Simulation summary

1. zero-bias MIM junction of FE Hf0.5Zr0.5O2(001) (Pca2_1) with W(110) on both sides, thickness 8 cation planes, ordered alloy, bcc W electrodes strained onto the film, abrupt single-domain, P with respect to cubic fluorite, top interface with its first electrode layer replaced by Ta, P directed away from the top: LDA on r2SCAN+rVV10 geometries (remark: not checked against measurements) shift of the top interface's electron barrier from the unmodified interface's -0.15 eV
2. zero-bias MIM junction of FE Hf0.5Zr0.5O2(001) (Pca2_1) with Mo(110) on both sides, thickness 8 cation planes, ordered alloy, bcc Mo electrodes strained onto the film, abrupt single-domain, P with respect to cubic fluorite, top interface with its first electrode layer replaced by Ru, P directed away from the top: PBEsol on r2SCAN+rVV10 geometries (remark: not checked against measurements) shift of the top interface's electron barrier from the unmodified interface's 0.26 eV